Computed values

## pristine Cu(111), reaction Hf(NMe2)4 → C8H23HfN4* + H* (by C-H scission; Hf(NMe2)4 = tetrakis(dimethylamido)hafnium) at a full inhibitor layer of diethyl sulfide (bound by Et2S → C4H9S* + ½ H2; 2.7 per nm²), less one molecule per cell,, 1.48 nm² supercell
r2SCAN+rVV10 results
Bader charge of the reacting Cu atom at the transition state: 0.06 e
Bader charge of the reacting C atom at the transition state: 0.59 e
Bader charge of the reacting H atom at the transition state: -0.28 e